DFT results

Compound & Symmetry & Method & Mean interlayer d-spacing [Å] \\
\hline
Hf2 Se4 Ta1 Te2 & C2/m, #12 & r2SCAN+D3(BJ) & 6.556 \\
Hf3Ta2Se10 (hafnium tantalum selenide) & C2/m, #12 & r2SCAN+D3(BJ) & 6.223 \\
Br6 Ge2 Pb1 & C2/m, #12 & r2SCAN+rVV10 & 6.383 \\
S7 Se1 Zr4 & Cm, #8 & HSE06+D3 & 6.069 \\
Ge1 S4 Se6 Sn4 & Cm, #8 & r2SCAN+D3(BJ) & 6.137 \\
Nb7S12 (niobium sulfide) & C2/m, #12 & r2SCAN+D3(BJ) & 12.28 \\
IrSnSe4 (iridium tin selenide) & C2/m, #12 & r2SCAN+D3(BJ) & 5.622 \\
Hf5S5Se3Te2 & Cm & HSE06+D3 & 6.332 \\